crystal & space group & theory & remark & E − E(F$\bar{4}$3m) [meV per atom] \\
\hline
HfPtGe & Pnma & hybrid DFT (HSE06) & doubtful: it includes the strain energy of another functional's geometry & 77.28 \\
AgAuSn & R$\bar{3}$m & r2SCAN+rVV10 & doubtful: it includes the strain energy of another functional's geometry & 26.14 \\
MgCuP & P63mc & hybrid DFT (HSE06) & doubtful: it includes the strain energy of another functional's geometry & 17.32 \\
CuGaAl & I4mm & MACE-MPA-0 (machine-learned potential) & - & 93.70 \\